Computed values

## NbLuS6, 2D form, in-plane uniaxial ε = +3%, ⊥ shortest lattice translation
PBEsol results
lateral strain ε_lat (in-plane): -0.235 %

## ordered W0.5Mo0.5S2, 2D form, in-plane uniaxial ε = +2%, ⊥ shortest lattice translation
r²SCAN results
lateral strain ε_lat (in-plane): -0.463 %

## ordered Zr0.5Ti0.5SSe, 2D form, +0.5% uniaxial strain along the shortest lattice vector
PBEsol results
lateral strain ε_lat (in-plane): -0.091 %

## CoCr3S4Br4, 2D form, +2.4% uniaxial strain along the shortest lattice vector
PBEsol results
lateral strain ε_lat (in-plane): -0.258 %

## GeBiSbTe4, 2D form, +3% uniaxial strain along the shortest lattice vector
PBEsol results
lateral strain ε_lat (in-plane): -0.776 %

## titanium(II) bromide, 2D form, +1.2% uniaxial strain along the shortest lattice vector
r²SCAN results
lateral strain ε_lat (in-plane): -0.126 %

## FeNiPBr, 2D form, in-plane uniaxial ε = -0.8%, ⊥ shortest lattice translation
PBEsol results
lateral strain ε_lat (in-plane): 0.219 %

## ordered Sn0.5Ge0.5Se, 2D form, in-plane uniaxial ε = +3.2%, ⊥ shortest lattice translation
PBEsol results
lateral strain ε_lat (in-plane): -1.530 %

## AlTaSe2Te2, sheet, -1.5% uniaxial strain along a shortest lattice vector
PBEsol results
lateral strain ε_lat (in-plane): 0.342 %

## ordered W0.5Mo0.5SSe, 2D form, +0.8% uniaxial strain along the shortest lattice vector
PBE results
lateral strain ε_lat (in-plane): -0.175 %

## NbBiSe4, 2D form, in-plane uniaxial ε = -0.75%, ⊥ shortest lattice translation
LDA results
lateral strain ε_lat (in-plane): 0.202 %

## CdMnCl4, sheet, -1% uniaxial strain in its plane, at right angles to a shortest lattice vector
PBEsol results
lateral strain ε_lat (in-plane): 0.330 %

## ordered SnPtS2Te1.5Se0.5, 2D form, +3% uniaxial strain along the shortest lattice vector
PBEsol results
lateral strain ε_lat (in-plane): -0.710 %

## ordered Sn0.5Ge0.5Se0.5Te0.5, 2D form, in-plane uniaxial ε = +1.6%, ⊥ shortest lattice translation
LDA results
lateral strain ε_lat (in-plane): -0.785 %

## ordered Ge0.5Sn0.5SSe, 2D form, +1.2% uniaxial strain along the shortest lattice vector
r²SCAN results
lateral strain ε_lat (in-plane): -0.325 %

## BiSb5Te9, 2D form, +2% uniaxial strain along the shortest lattice vector
PBE results
lateral strain ε_lat (in-plane): -0.492 %